DFT results

| Crystal | Symmetry | System | Method | Remark | Result |
|---|---|---|---|---|---|
| alpha-quartz SiO2 | P3221 | interstitial Fe, net spin 3 μB at charge -1 and 2 μB at charge -2, in a metastable form at charge -1 | r2SCAN meta-GGA | - | total mass-weighted distortion ΔQ (-1/-2) 4.48 amu^½ Å; maximum atomic displacement between charge states -1 and -2 0.47 angstrom |
| gaseous CBr3 | - | name: tribromomethyl radical | binary-encounter-Bethe (BEB) theory on Hartree-Fock orbitals with an ωB97M-V threshold | not checked against measurements | total ionisation cross section σ_ion for 10 eV electrons 0.220 Å²; total ionisation cross section σ_ion for 12 eV electrons 0.592 Å²; total ionisation cross section σ_ion for 15 eV electrons 2.55 Å²; total ionisation cross section σ_ion for 20 eV electrons 5.81 Å²; total ionisation cross section σ_ion for 30 eV electrons 9.89 Å²; total ionisation cross section σ_ion for 50 eV electrons 12.8 Å² |
| the reaction HfHCl* → HfCl* + H* on Hf/N-terminated HfN(100) | - | - | harmonic transition-state theory on rev-vdW-DF2 | this method missed its lab check on barriers | log10 of the forward rate coefficient in s⁻¹ at 200 °C -1.3; log10 of the forward rate coefficient in s⁻¹ at 300 °C 1.3; log10 of the forward rate coefficient in s⁻¹ at 400 °C 3.1 |
| platinum thallium phosphide Pt5TlP | P4/mmm | r2SCAN-optimized geometry | GGA-PBEsol | - | ρ₀λ product along a (constant mean free path approximation) 30.1 ×10⁻¹⁶ Ω m²; product of bulk resistivity and electron mean free path for current along c, with constant mean free path 20.3 ×10⁻¹⁶ Ω m²; ρ×λ figure of merit (constant mean free path, from the isotropic average of the conductivity tensor) 25.9 ×10⁻¹⁶ Ω m² |
| Cu2O(100) slab with 5.6 bridge-bonded OH per nm² (native Cu oxide model) | - | reaction RuCpEt(CO)2 → C9H9O2Ru* + H* (by C-H scission; RuCpEt(CO)2 = dicarbonyl(cyclopentadienyl)(ethyl)ruthenium), in-plane cell area 1.43 nm², pressure of the gas 10 Pa | transition-state theory on r2SCAN+rVV10 | this method missed its lab check on sticking probabilities; with estimated vibrations | lg(A/s⁻¹) for the forward reaction of the adsorbed reactant, T = 250 °C 12.9; log10 of the first-order rate constant for reaction of the adsorbed species, in s⁻¹, at 250 °C -0.1 |
| the gas-phase dissociative ionization e⁻ + Ti(SH) → Ti + SH⁺ + 2 e⁻ | - | - | CCSD(T)//ωB97X-D3(BJ) | not checked against measurements; a ground state's spin is unsure | thermochemical onset at 0 K 13.34 eV |
| gallium arsenide GaAs | - | H_i, charge -1, C3v symmetry, local vibrational mode: the highest of 2, mainly a stretch of Ga-H | HSE06 at r2SCAN's lattice | - | vibrational wavenumber in the harmonic approximation using a cell with 64 sites and a single k point 1455 cm^-1 |
| palladium silicide Pd2Si | P-62m | 0.2 at.% Pd-rich | r2SCAN + transition-state theory with r2SCAN vibrations | this method missed its lab check on diffusion in compounds; a lower path may exist; may not be converged with the cell's size; the crystal distorts easily, so it may depend on the cell | activation energy for net-transport (non-tracer) diffusion of Si in the basal plane at 300 °C 2.20 eV; activation volume for net-transport (non-tracer) diffusion of Si in the basal plane 0.80 atomic volumes |
| loss of H⁻ from gaseous ZnHI⁻ to give ZnI | - | - | ωB97M-V//ωB97X-D3(BJ) | not checked against measurements | dissociation energy at 0 K 3.00 eV |
| bulk ZnF2 | P42/mnm | etch reaction ZnF2(s) + 2 pyridine(g) → ZnF2(py)2(g) (py = pyridine) | RPBE//r2SCAN+rVV10 | only r2SCAN+rVV10 has a lab check's verdict | overall ΔE per removed atom 0.01 eV |
| gaseous IrFCl3⁺ | - | singlet, cation of: trichlorofluoroiridium | PBE0-D3(BJ)//ωB97X-D3(BJ) | - | Eel(S = 1) − Eel(S = 0) 0.23 eV |
| rutile SnO2 | P42/mnm | Sb on Sn's site, charge +1, no free-carrier scattering, 1e20 defects/cm³, averaged over directions | PBEsol (partly with r2SCAN force constants) + T-matrix and Boltzmann transport | the same calculation in r2SCAN missed its lab check on dopants that give free carriers; the defect's scattering is probably a little low | lattice thermal conductivity κL at 200 K 60.6 W/m-K; lattice thermal conductivity κL at 400 K 26.2 W/m-K; lattice thermal conductivity κL at 600 K 16.5 W/m-K |